tetragonal ordered RbCl<sub>0.5</sub>I<sub>0.5</sub> (P4/mmm, tetragonal), Te dopant on a Cl site, substituted fraction x = 1/8 / LDA / net magnetic moment of the simulation cell (spin only): 1 μ_B / largest local magnetic moment (spin contribution): 0.669 μ_B